DFT results

crystal  space group  theory  calculated electronic band gap [eV]
rhombohedral Al$_{2}$N  R$\bar{3}$m  HISS  0.00
rhombohedral Pb$_{8}$S$_{3}$Se$_{4}$Te  R3m  HSE06  0.84
trigonal Ti$_{3}$TeO$_{5}$  P31m  HSE06+D3  2.55
cubic NbCd$_{3}$  Pm$\bar{3}$m  PBEsol  0.00